Simulation summary

r2SCAN meta-GGA run on Y2PtAuIn4 (Amm2) finished: width of hyperbolic range = 0.00 eV, mean interband ε2 from 800 to 2500 nm = 27
r2SCAN meta-GGA run on ThZn3Ga (I4mm) finished: width of hyperbolic range = 0.00 eV, mean interband ε2 from 800 to 2500 nm = 29
r2SCAN meta-GGA run on La12AlSi5 (Immm) finished: width of hyperbolic range = 0.00 eV, mean interband ε2 from 800 to 2500 nm = 40
r2SCAN meta-GGA run on La2Ga3Al3 (Pm) finished: width of hyperbolic range = 0.00 eV, mean interband ε2 from 800 to 2500 nm = 38
r2SCAN+U run on Ba3Fe2O7 (I4/mmm) finished: width of hyperbolic range = 0.20 eV, mean interband ε2 from 800 to 2500 nm = 7.1
r2SCAN meta-GGA run on MgHf5Rh6 (Immm) finished: width of hyperbolic range = 0.00 eV, mean interband ε2 from 800 to 2500 nm = 27
r2SCAN meta-GGA run on Ca8Mg2Ag (C2/m) finished: width of hyperbolic range = 0.00 eV, mean interband ε2 from 800 to 2500 nm = 26
r2SCAN meta-GGA run on Sc3AgZn8 (R3m) finished: width of hyperbolic range = 0.00 eV, mean interband ε2 from 800 to 2500 nm = 51
r2SCAN meta-GGA run on Zr2Fe3Rh (P63/mmc) finished: width of hyperbolic range = 0.00 eV, mean interband ε2 from 800 to 2500 nm = 56
r2SCAN meta-GGA run on ScW2Mo3 (P4/mmm) finished: width of hyperbolic range = 0.00 eV, mean interband ε2 from 800 to 2500 nm = 50
r2SCAN meta-GGA run on Ga6Sn (P4/nbm) finished: width of hyperbolic range = 0.00 eV, mean interband ε2 from 800 to 2500 nm = 134
r2SCAN meta-GGA run on ZrNiGa5 (P4/mmm) finished: width of hyperbolic range = 0.00 eV, mean interband ε2 from 800 to 2500 nm = 33